First-principles data

Calculations on LaRuMnSi₂ (C2, no. 5) with MACE-MPA-0 (machine-learned potential) yield a G_Hill of 56.20 GPa, an E_VRH of 142.4 GPa, a maximum zone-centre vibrational frequency of the computational cell of 332.3 1/cm, a total-energy difference E − E(ordered I4̄m2) of 0.530 meV per atom, a Poisson's ratio (Voigt–Reuss–Hill average) of 0.267 and a polycrystalline P-wave velocity of 5.197 km s⁻¹.

Calculations on HgS (R3m) (on the lattice of CdS) with r2SCAN meta-GGA yield a G_Hill of 13.02 GPa, an E_VRH of 36.64 GPa, an elastic tensor component C11 of 85.17 GPa, an elastic tensor component C12 of 60.11 GPa, an elastic tensor component C13 of 52.04 GPa and an elastic tensor component C33 of 94.24 GPa.

With PET-OMat-S (machine-learned potential), we obtain for Mo₂Ni (I4/mcm, no. 140) a G_Hill of 72.31 GPa, an E_VRH of 196.2 GPa, an elastic tensor component C11 of 319.0 GPa, an elastic tensor component C12 of 215.6 GPa, an elastic tensor component C13 of 172.9 GPa and an elastic tensor component C33 of 302.3 GPa.

Calculations on antiferroelectric potassium cyanide with DFT (PBEsol) yield a G_Hill of 5.95 GPa, an E_VRH of 15.99 GPa, a Poisson's ratio (Voigt–Reuss–Hill average) of 0.343, a polycrystalline P-wave velocity of 3.920 km s⁻¹ and an isotropic aggregate VS of 1.914 km s⁻¹.

With MACE-MPA-0 (machine-learned potential), we obtain for Ag4Cu5 (I4/mmm) a G_Hill of 26.58 GPa, an E_VRH of 73.17 GPa, an elastic tensor component C11 of 120.5 GPa, an elastic tensor component C12 of 77.22 GPa, an elastic tensor component C13 of 96.21 GPa and an elastic tensor component C33 of 108.2 GPa.

With WC, we obtain for La3Mg4Y (P4/mmm) a G_Hill of 23.20 GPa, an E_VRH of 58.36 GPa, an elastic tensor component C11 of 52.69 GPa, an elastic tensor component C12 of 34.34 GPa, an elastic tensor component C13 of 33.70 GPa and an elastic tensor component C33 of 52.64 GPa.

Calculations on CsKNaAs (P-3m1) (on the lattice of CsKNaP) with SevenNet-l3i5 (machine-learned potential) yield a G_Hill of 9.85 GPa, an E_VRH of 25.46 GPa, an elastic tensor component C11 of 32.60 GPa, an elastic tensor component C12 of 15.18 GPa, an elastic tensor component C13 of 12.81 GPa and an elastic tensor component C33 of 36.87 GPa.

Calculations on Cu₅PtNi₂ (I4/mmm, no. 139) with SevenNet-l3i5 (machine-learned potential) yield a G_Hill of 55.02 GPa, an E_VRH of 148.9 GPa, an elastic tensor component C11 of 222.8 GPa, an elastic tensor component C12 of 147.3 GPa, an elastic tensor component C13 of 150.1 GPa and an elastic tensor component C33 of 191.7 GPa.

Calculations on TiNbPd₄ (C2/m, no. 12) (in the TiVPd₄ lattice) with MACE-MPA-0 (machine-learned potential) yield a G_Hill of 73.68 GPa, an E_VRH of 198.7 GPa, a Poisson's ratio (Voigt–Reuss–Hill average) of 0.348, a polycrystalline P-wave velocity of 5.506 km s⁻¹, an isotropic aggregate VS of 2.657 km s⁻¹ and an elastic-constant Debye temperature TD of 360.4 K.

Calculations on WFeCo₄Al₂ (R3̄m, no. 166) with MACE-MPA-0 (machine-learned potential) yield a G_Hill of 62.37 GPa, an E_VRH of 172.1 GPa, an elastic tensor component C11 of 371.4 GPa, an elastic tensor component C12 of 188.4 GPa, an elastic tensor component C13 of 150.1 GPa and an elastic tensor component C33 of 423.4 GPa.

With PET-OMat-S (machine-learned potential), we obtain for Ca₂MgCo₂ (Immm, no. 71) (in the Ca₂MgRh₂ lattice) a G_Hill of 20.48 GPa, an E_VRH of 50.90 GPa, a Poisson's ratio (Voigt–Reuss–Hill average) of 0.243, a polycrystalline P-wave velocity of 4.221 km s⁻¹, an isotropic aggregate VS of 2.461 km s⁻¹ and an elastic-constant Debye temperature TD of 290.8 K.

Calculations on SrIn (P6₃/mmc, no. 194) with r2SCAN meta-GGA yield a G_Hill of 13.31 GPa, an E_VRH of 33.17 GPa, an energy relative to the R3̄m phase of 47.26 meV per atom, a Poisson's ratio (Voigt–Reuss–Hill average) of 0.246, a polycrystalline P-wave velocity of 3.137 km s⁻¹ and an isotropic aggregate VS of 1.820 km s⁻¹.

With MACE-MPA-0 (machine-learned potential), we obtain for La4HfZrO10 (Amm2) a G_Hill of 29.91 GPa, an E_VRH of 82.66 GPa, a Poisson's ratio (Voigt–Reuss–Hill average) of 0.382, a polycrystalline P-wave velocity of 5.237 km s⁻¹, an isotropic aggregate VS of 2.290 km s⁻¹ and an elastic-constant Debye temperature TD of 294.2 K.

Calculations on Ni₃AgCu₂Al₂ (Pmmm, no. 47) (in the Pt₃AgCu₂Al₂ lattice) with MACE-MPA-0 (machine-learned potential) yield a G_Hill of 29.79 GPa, an E_VRH of 77.88 GPa, a Poisson's ratio (Voigt–Reuss–Hill average) of 0.307, a polycrystalline P-wave velocity of 3.991 km s⁻¹, an isotropic aggregate VS of 2.106 km s⁻¹ and an elastic-constant Debye temperature TD of 288.3 K.

Calculations on Au₅PbGe (P4/mmm, no. 123) with MACE-MPA-0 (machine-learned potential) yield a G_Hill of 4.06 GPa, an E_VRH of 11.98 GPa, an elastic tensor component C11 of 91.66 GPa, an elastic tensor component C12 of 74.25 GPa, an elastic tensor component C13 of 79.82 GPa and an elastic tensor component C33 of 107.9 GPa.

With MACE-MPA-0 (machine-learned potential), we obtain for MgHfNbC (P2/m, no. 10) a G_Hill of 50.93 GPa, an E_VRH of 131.7 GPa, a Poisson's ratio (Voigt–Reuss–Hill average) of 0.293, a polycrystalline P-wave velocity of 4.840 km s⁻¹, an isotropic aggregate VS of 2.619 km s⁻¹ and an elastic-constant Debye temperature TD of 337.1 K.

Calculations on WCo₂Ni₂Al₅ (R3m, no. 160) with PET-OMat-S (machine-learned potential) yield a G_Hill of 56.81 GPa, an E_VRH of 152.6 GPa, an elastic tensor component C11 of 256.3 GPa, an elastic tensor component C12 of 106.0 GPa, an elastic tensor component C13 of 118.0 GPa and an elastic tensor component C33 of 257.9 GPa.

Calculations on TaFeNi2 (Amm2) with PET-OMat-S (machine-learned potential) yield a G_Hill of 79.52 GPa, an E_VRH of 210.6 GPa, a Poisson's ratio (Voigt–Reuss–Hill average) of 0.324, a polycrystalline P-wave velocity of 5.052 km s⁻¹, an isotropic aggregate VS of 2.577 km s⁻¹ and an elastic-constant Debye temperature TD of 372.6 K.

Calculations on Sr8AuN4 (R-3m) with MACE-MPA-0 (machine-learned potential) yield a G_Hill of 17.26 GPa, an E_VRH of 44.18 GPa, an elastic tensor component C11 of 73.32 GPa, an elastic tensor component C12 of 23.50 GPa, an elastic tensor component C13 of 14.89 GPa and an elastic tensor component C33 of 53.28 GPa.

With PET-OMat-S (machine-learned potential), we obtain for Mo3AlC2 (P63/mmc) (on the lattice of Mo3GaC2) a G_Hill of 109.2 GPa, an E_VRH of 278.3 GPa, an elastic tensor component C11 of 325.5 GPa, an elastic tensor component C12 of 107.5 GPa, an elastic tensor component C13 of 163.8 GPa and an elastic tensor component C33 of 342.6 GPa.

With PET-MAD-S 1.6 (machine-learned potential), we obtain for CZGSe (Ama2, no. 40) a G_Hill of 27.20 GPa, an E_VRH of 71.27 GPa, a maximum zone-centre vibrational frequency of the computational cell of 259.1 1/cm, a total-energy difference E − E(ordered I4̄2m) of 1.941 meV per atom, a Poisson's ratio (Voigt–Reuss–Hill average) of 0.310 and a polycrystalline P-wave velocity of 4.231 km s⁻¹.

With DFT (PBEsol), we obtain for Ag₃TaSeTe₃ (R3m, no. 160) a G_Hill of 21.03 GPa, an E_VRH of 56.09 GPa, an elastic tensor component C11 of 72.61 GPa, an elastic tensor component C12 of 30.45 GPa and an elastic tensor component C13 of 44.37 GPa.

Calculations on Zn₄S₂SeTe (Ama2, no. 40) with Stillinger-Weber (force field) yield a G_Hill of 35.91 GPa, an E_VRH of 94.58 GPa, a maximum zone-centre vibrational frequency of the computational cell of 429.7 1/cm, a total-energy difference E − E(ordered I4̄2m) of 13.56 meV per atom, a Poisson's ratio (Voigt–Reuss–Hill average) of 0.317 and a polycrystalline P-wave velocity of 5.271 km s⁻¹.

Calculations on FeCoNi₂ (Pmm2, no. 25) with EAM (force field) yield a G_Hill of 63.44 GPa, an E_VRH of 168.0 GPa, a Poisson's ratio (Voigt–Reuss–Hill average) of 0.324, a polycrystalline P-wave velocity of 5.314 km s⁻¹, an isotropic aggregate VS of 2.710 km s⁻¹ and an elastic-constant Debye temperature TD of 404.6 K.

Calculations on TaMoW₆ (Cmmm, no. 65) with PET-OMat-S (machine-learned potential) yield a G_Hill of 120.1 GPa, an E_VRH of 314.7 GPa, a Poisson's ratio (Voigt–Reuss–Hill average) of 0.310, a polycrystalline P-wave velocity of 4.987 km s⁻¹, an isotropic aggregate VS of 2.617 km s⁻¹ and an elastic-constant Debye temperature TD of 343.4 K.

With MACE-MPA-0 (machine-learned potential), we obtain for Ti₃V₃MoNi (R3̄, no. 148) a G_Hill of 32.04 GPa, an E_VRH of 88.24 GPa, an elastic tensor component C11 of 169.4 GPa, an elastic tensor component C12 of 104.0 GPa, an elastic tensor component C13 of 93.75 GPa and an elastic tensor component C33 of 156.6 GPa.

Calculations on Ag₂ZnSnSe₃Te (Cm, no. 8) with N12 yield a G_Hill of 15.98 GPa, an E_VRH of 43.10 GPa, a Poisson's ratio (Voigt–Reuss–Hill average) of 0.348, a polycrystalline P-wave velocity of 3.441 km s⁻¹, an isotropic aggregate VS of 1.661 km s⁻¹ and an elastic-constant Debye temperature TD of 184.4 K.

With MACE-MPA-0 (machine-learned potential), we obtain for AgAu₃Bi₄O₈ (R3̄m, no. 166) a G_Hill of 19.09 GPa, an E_VRH of 52.96 GPa, an elastic tensor component C11 of 96.58 GPa, an elastic tensor component C12 of 51.01 GPa, an elastic tensor component C13 of 67.30 GPa and an elastic tensor component C33 of 181.7 GPa.

Calculations on Co6CdHg2Si3 (Cmmm) with PET-OMat-S (machine-learned potential) yield a G_Hill of 67.88 GPa, an E_VRH of 177.5 GPa, a Poisson's ratio (Voigt–Reuss–Hill average) of 0.307, a polycrystalline P-wave velocity of 4.908 km s⁻¹, an isotropic aggregate VS of 2.587 km s⁻¹ and an elastic-constant Debye temperature TD of 366.4 K.

With EAM (force field), we obtain for PtAu₃Cu₂Al₁₀ (Amm2, no. 38) (remark: doubtful: it relaxed to a cell whose proportions differ from the given one's by over 8%) a G_Hill of 34.55 GPa, an E_VRH of 93.17 GPa, a Poisson's ratio (Voigt–Reuss–Hill average) of 0.348, a polycrystalline P-wave velocity of 4.397 km s⁻¹, an isotropic aggregate VS of 2.121 km s⁻¹ and an elastic-constant Debye temperature TD of 281.8 K.

With DFT (PBEsol), we obtain for LiSr2AgO4 (P4/mmm) a G_Hill of 50.55 GPa, an E_VRH of 128.8 GPa, an elastic tensor component C11 of 238.4 GPa, an elastic tensor component C12 of 50.69 GPa and an elastic tensor component C13 of 32.36 GPa.

With PET-OMat-S (machine-learned potential), we obtain for Tm₂PdPtAs₂ (P4̄m2, no. 115) a G_Hill of 39.13 GPa, an E_VRH of 104.4 GPa, an elastic tensor component C11 of 163.6 GPa, an elastic tensor component C12 of 63.97 GPa, an elastic tensor component C13 of 86.52 GPa and an elastic tensor component C33 of 141.8 GPa.